{"compound": "Cs2AuP", "space_group": "Cmcm", "method": "DFT (r2SCAN)", "Debye temperature ΘD from the average sound velocity [K]": 102.2}
{"compound": "NiPd5Si3", "space_group": "Amm2", "method": "MACE-MPA-0 (machine-learned potential)", "Debye temperature ΘD from the average sound velocity [K]": 294.6}
{"compound": "Fe2SiGe", "space_group": "P4/mmm", "method": "DFT (r2SCAN)", "Debye temperature ΘD from the average sound velocity [K]": 491.2}
{"compound": "RbKZnGe", "space_group": "Amm2", "method": "DFT (r2SCAN)", "Debye temperature ΘD from the average sound velocity [K]": 161.8}
{"compound": "Hf5ZrIr4Cu2", "space_group": "C2/m", "method": "SevenNet-0 (machine-learned potential)", "remark": "doubtful: it relaxed to a cell whose proportions differ from the given one's by over 8%", "Debye temperature ΘD from the average sound velocity [K]": 154.6}
{"compound": "CrMnIrSi", "space_group": "F-43m", "method": "DFT-PBEsol", "remark": "doubtful", "Debye temperature ΘD from the average sound velocity [K]": 447.7}
{"compound": "Ca3YHf2As6", "space_group": "C2/m", "method": "DFT-PBEsol", "Debye temperature ΘD from the average sound velocity [K]": 302.4}
{"compound": "Pd3Pt3CoAl2", "space_group": "Cm", "method": "EAM (force field)", "remark": "doubtful: it relaxed to a cell whose proportions differ from the given one's by over 8%", "Debye temperature ΘD from the average sound velocity [K]": 299.9}
{"compound": "ScCu3Ag2", "space_group": "R3m", "method": "PET-MAD-S 1.6 (machine-learned potential)", "Debye temperature ΘD from the average sound velocity [K]": 301.5}
{"compound": "SrCaMgP2", "space_group": "Cmc21", "method": "DFT-PBEsol", "Debye temperature ΘD from the average sound velocity [K]": 376.2}
{"compound": "Ba8Pt3Pd2", "space_group": "C2/m", "method": "DFT-PBEsol", "Debye temperature ΘD from the average sound velocity [K]": 126.1}
{"compound": "MgTaRh2", "space_group": "I4/mmm", "method": "DFT-PBEsol", "Debye temperature ΘD from the average sound velocity [K]": 357.0}
{"compound": "La12PdAuIn4", "space_group": "P-62m", "method": "hybrid DFT (HSE06)", "Debye temperature ΘD from the average sound velocity [K]": 159.7}
{"compound": "Tl2PbI4", "space_group": "C2/m", "method": "DFT-PBEsol", "Debye temperature ΘD from the average sound velocity [K]": 72.00}
{"compound": "Na2HgF4", "space_group": "C2/m", "method": "DFT-PBEsol", "Debye temperature ΘD from the average sound velocity [K]": 230.9}
{"compound": "Sr3PbTe4", "space_group": "P4/mmm", "method": "DFT-PBEsol", "Debye temperature ΘD from the average sound velocity [K]": 195.9}